First-principles data

At the r2SCAN+U level, orthorhombic U2Rb2CsO7 (Cmcm, #63) shows a valence-band separation Ev1 − Ev2 within the VBM spin channel of 0.00 eV and an energy distance to the opposite-spin VBM of 0.79 eV.